Computed values

## elementary step CH3CH(CH3)OH* → CH3CH(CH3)O* + H* on Ru(0001) precovered with 1.9 cyclopentadienyl groups per nm², cell cross-section 1.59 nm^2
rev-vdW-DF2 results
O-H distance in the transition state (breaking bond): 1.41 Å
magnitude of the transition state's imaginary frequency (rigid slab): 1173 cm-1
net Bader charge on the adsorbate in the transition state: -0.40 e
zero-point correction to the forward barrier: -0.23 eV